orthorhombic MoSi₆W₂ (space group Fmmm), neutral silicon vacancy (next to 3 Mo, 5 Si and 2 W), simulation box of 27 atoms by PBEsol => mean density of states in a window of roughly ±0.4 eV centred on E_F 0.353 states/eV per atom